At the r2SCAN molecular dynamics level, one impact of a neutral 25 eV He atom on bare W(100) surface (incidence along the surface normal, lateral distance 1.81 Å to one W at the top and 1.89 Å to another W at the top, slab temperature 0 K) (remark: the total energy wasn't well conserved; one trajectory, not a mean) shows a reflected He kinetic energy of 7.16 eV and a percentage of initial kinetic energy retained by the reflected helium of 28.7 %.